Simulation summary

Pt3S2Se3Te (P3m1, #156)
functional: rVV10
lowest optical phonon frequency at Γ (imaginary shown as negative): 26.05 cm-1

YCuMnGe2 (I-4m2)
functional: DFT (r2SCAN)
lowest optical phonon frequency at Γ (imaginary shown as negative): 93.50 cm-1

AlLaTe2 (Pm, #6), -2.4% axial strain in the [001] direction
functional: DFT (LDA)
lowest optical phonon frequency at Γ (imaginary shown as negative): 77.19 cm-1

HfMoN3V (Imm2, #44)
functional: DFT (PBEsol)
lowest optical phonon frequency at Γ (imaginary shown as negative): -272.3 cm-1

alpha-oxygen (O), pressure: 1.5 GPa
functional: HSE06+D3(BJ)
lowest optical phonon frequency at Γ (imaginary shown as negative): 133.9 cm-1

Rh5Zn (P4/mmm), +2.4% biaxial strain in the (001) plane, other dimensions held
functional: hybrid DFT (HSE06)
lowest optical phonon frequency at Γ (imaginary shown as negative): 82.20 cm-1

AsBiK4Na2 (P-6m2, #187)
functional: DFT (PBEsol)
lowest optical phonon frequency at Γ (imaginary shown as negative): 41.64 cm-1

C4Ta3Zr (P-6m2, #187)
functional: DFT (PBEsol)
lowest optical phonon frequency at Γ (imaginary shown as negative): 68.74 cm-1
phonon-limited in-plane resistivity ρ_ab at room temperature: 55.58 μΩ-cm
c-axis ρ_e-ph at room temperature: 35.53 μΩ-cm
EPC constant λ: 0.978
average distance an electron travels between collisions at room temperature: 3.402 nm

Mg3O2Se (Immm, #71)
functional: r2SCAN+D3(BJ)
lowest optical phonon frequency at Γ (imaginary shown as negative): -200.5 cm-1
mean clamped-ion dielectric constant: 4.122
directionally averaged long-wavelength refractive index: 2.030

LaRuZnB2 (I-4m2)
functional: PET-OMat-S (machine-learned potential)
lowest optical phonon frequency at Γ (imaginary shown as negative): 91.73 cm-1

NiPdSi2Zr (I-4m2, #119)
functional: SevenNet-0 (machine-learned potential)
lowest optical phonon frequency at Γ (imaginary shown as negative): 116.9 cm-1

IrNiW2 (Pmm2, #25), -1.5% axial strain in the [100] direction
functional: DFT (PBEsol)
lowest optical phonon frequency at Γ (imaginary shown as negative): 94.11 cm-1

In3AlSb4 (P3m1)
functional: DFT (r2SCAN)
lowest optical phonon frequency at Γ (imaginary shown as negative): 29.87 cm-1
average lattice thermal conductivity at room temperature: 11.36 W/m-K
κ_lat ⊥ c at room temperature: 12.77 W/m-K
κ_l,avg (300 K, no isotope scattering): 11.44 W/m-K

Cu3IrMg6Rh2 (C2/m, #12), pressure: 3 GPa
functional: PET-OMAD-S (machine-learned potential)
lowest optical phonon frequency at Γ (imaginary shown as negative): 48.30 cm-1

PdSn (P63/mmc)
functional: DFT (PBEsol)
lowest optical phonon frequency at Γ (imaginary shown as negative): 110.3 cm-1

Cu6As2O6SeS (R3)
functional: DFT (r2SCAN)
lowest optical phonon frequency at Γ (imaginary shown as negative): -54.02 cm-1

AlSc3Si2 (Immm, #71), +2.25% shear deformation between [100] and [010]
functional: hybrid DFT (HSE06)
lowest optical phonon frequency at Γ (imaginary shown as negative): 155.7 cm-1

AlRu2Ta (I-4m2, #119)
functional: hybrid DFT (HSE06)
lowest optical phonon frequency at Γ (imaginary shown as negative): 136.3 cm-1

AuInSb2 (Pmm2, #25), in the InGaSb2 lattice
functional: hybrid DFT (HSE06)
remark: doubtful: the cells may differ in a second way, such as a distortion that only some of them made, so their differences needn't come from the stated change
lowest optical phonon frequency at Γ (imaginary shown as negative): 18.24 cm-1

Cl6Li2RbY (R-3, #148), +5.4% shear deformation between [0001] and [1-100]
functional: DFT (PBEsol)
lowest optical phonon frequency at Γ (imaginary shown as negative): 37.02 cm-1

ordered NbAs0.125P0.875 (Cmm2, #35), +1.6% equibiaxial strain in (010)
functional: DFT (r2SCAN)
lowest optical phonon frequency at Γ (imaginary shown as negative): 88.13 cm-1

FeRhCoSi (F-43m), +1% uniaxial strain along [001]
functional: DFT (PBEsol)
lowest optical phonon frequency at Γ (imaginary shown as negative): 122.2 cm-1

MnGa2O4 (P-3m1)
functional: rVV10
remark: not the ground state
lowest optical phonon frequency at Γ (imaginary shown as negative): -78.23 cm-1

BaCa2S3 (Immm, #71)
functional: PET-OMat-S (machine-learned potential)
lowest optical phonon frequency at Γ (imaginary shown as negative): 85.82 cm-1

Cd3S2Se (Immm, #71)
functional: hybrid DFT (HSE06)
lowest optical phonon frequency at Γ (imaginary shown as negative): 57.71 cm-1

Ba2Br6KNa (R3, #146)
functional: DFT (r2SCAN)
lowest optical phonon frequency at Γ (imaginary shown as negative): 40.62 cm-1
mean clamped-ion dielectric constant: 2.666
directionally averaged long-wavelength refractive index: 1.633
optical anisotropy Δn (n_e − n_o): -0.009

Ti2AgPdGa2 (P-6m2)
functional: DFT (PBEsol)
lowest optical phonon frequency at Γ (imaginary shown as negative): 83.07 cm-1
phonon-limited in-plane resistivity ρ_ab at room temperature: 83.67 μΩ-cm
c-axis ρ_e-ph at room temperature: 15.31 μΩ-cm
EPC constant λ: 0.533
average distance an electron travels between collisions at room temperature: 3.045 nm

TlPSSe2 (Immm)
functional: DFT (PBEsol)
lowest optical phonon frequency at Γ (imaginary shown as negative): 10.23 cm-1

BiF8Na5 (C2/m, #12)
functional: DFT (PBEsol)
remark: doubtful: it relaxed to a cell whose proportions differ from the given one's by over 8%
lowest optical phonon frequency at Γ (imaginary shown as negative): 43.74 cm-1
mean clamped-ion dielectric constant: 2.052
directionally averaged long-wavelength refractive index: 1.432

B6PSb5 (P31m, #157), +4.5% shear deformation between [11-20] and [0001]
functional: DFT (r2SCAN)
lowest optical phonon frequency at Γ (imaginary shown as negative): 103.3 cm-1

elemental nitrogen (N) (P63/mmc, #194)
functional: r2SCAN+D3(BJ)
lowest optical phonon frequency at Γ (imaginary shown as negative): -53.28 cm-1

GaTaO4 (Cmmm)
functional: MACE-MPA-0 (machine-learned potential)
lowest optical phonon frequency at Γ (imaginary shown as negative): 94.97 cm-1